First-principles data

At the r2SCAN+rVV10 level, HfNaRbCl6 (space group P-31c) shows a cohesive energy per atom with spin-orbit coupling (SOC) of 4.01 eV atom⁻¹.
According to r²SCAN, TaTi2La2RbO10 (space group P4mm) has a cohesive energy per atom with spin-orbit coupling (SOC) of 6.73 eV atom⁻¹.
According to r2SCAN+rVV10, C8H18Cl2N2PtS2 (space group P-1) has a cohesive energy per atom with spin-orbit coupling (SOC) of 4.08 eV atom⁻¹.
At the r²SCAN level, Al3RuHf2 (space group P6_3/mmc) shows a cohesive energy per atom with spin-orbit coupling (SOC) of 5.48 eV atom⁻¹.